According to r²SCAN+U shifted to the HSE06 gap, KMoO7P2 (space group No. 14) has an energy at which direct absorption first reaches 1 per micrometre of 4.23 eV, a theoretical optical absorption onset relative to Eg of 0.09 eV, an energy at which direct absorption first reaches 10 per micrometre of 6.06 eV, an α at 589 nm (direct transitions only) of 0.00 per μm and a η_max of an ideal 0.5 μm thick solar cell (direct transitions only) of 0.0 %.